DFT results

formula	symmetry	system	method	substitutional energy [eV]
Sb2Se2Te	R3m	Cl substituting for Te, 1 in 7	LDA	-0.36